According to revTPSS, ordered Sr0.5Ca0.5O [I4_1/amd] has a total-energy difference E − E_R-3m of 6.77 meV per atom.
According to SCAN, MgCdO2 [R3m] has a total-energy difference E − E_R-3m of 92.95 meV per atom.
According to rev-vdW-DF2, BSe [Fmm2] has a total-energy difference E − E_R-3m of 19.41 meV per atom.
At the LDA level, Ba2STe [R3m] shows a total-energy difference E − E_R-3m of 52.61 meV per atom.